| Crystal | Space group | Case | Theory | Remark | Result |
|---|---|---|---|---|---|
| GaInPSb | P3m1, #156 | - | PBEsol | - | mean density of states in a window of roughly ±0.2 eV centred on EF 0.164 states/eV per atom; ⟨vF⟩ 3.382 10⁵ m/s |
| In4NP3 | P-43m, #215 | - | optB88-vdW | doubtful | mean density of states in a window of roughly ±0.2 eV centred on EF 0.035 states/eV per atom |
| GeNiPtSi | Pm, #6 | - | PBE | - | mean density of states in a window of roughly ±0.2 eV centred on EF 0.270 states/eV per atom |
| PtSn8Zn | C222, #21 | - | PBE | - | mean density of states in a window of roughly ±0.2 eV centred on EF 0.481 states/eV per atom |
| FeMnPt6 | P4/mmm, #123 | - | LDA | doubtful | mean density of states in a window of roughly ±0.2 eV centred on EF 0.850 states/eV per atom |
| rutile-type tungsten dioxide | - | - | PBEsol | - | mean density of states in a window of roughly ±0.2 eV centred on EF 0.253 states/eV per atom |
| L12 Pd3Ti | Pm-3m, #221 | - | rSCAN | doubtful | mean density of states in a window of roughly ±0.2 eV centred on EF 0.328 states/eV per atom; ⟨vF⟩ 2.580 10⁵ m/s |
| HfPb | Pm-3m, #221 | - | r2SCAN+rVV10 | - | mean density of states in a window of roughly ±0.2 eV centred on EF 1.081 states/eV per atom |
| Ag3In4 | Amm2, #38 | - | MS2 | - | mean density of states in a window of roughly ±0.2 eV centred on EF 0.353 states/eV per atom |
| N2TiV | Pmm2, #25 | - | LAK | - | mean density of states in a window of roughly ±0.2 eV centred on EF 0.777 states/eV per atom; ⟨vF⟩ 2.097 10⁵ m/s |
| CoCu2NiTi4 | P4mm, #99 | under biaxial strain of +2.4% in the (110) plane | PBE | - | mean density of states in a window of roughly ±0.2 eV centred on EF 0.888 states/eV per atom; spin polarisation near the Fermi level -17.96 %; maximum local spin moment 1.086 Bohr magnetons; elastic strain energy 11.15 meV/atom; mean biaxial stress (tension positive) 5.218 GPa |
| Ga2V | P6422, #181 | - | PW91 | - | mean density of states in a window of roughly ±0.2 eV centred on EF 0.861 states/eV per atom |